Simulation summary

tetragonal MgPb (1 1 0) (P4/mmm, no. 123), 15.7-Å-thick slab by LDA -> calculated bandgap 0.00 eV
4H-silicon carbide (10-10), slab thickness 10.7 Å, H-passivated by PBEsol -> calculated direct gap E_g,dir 2.448 eV; vs experiment: bulk SiC (cubic, F-43m): smallest direct gap 6.0 eV (300 K)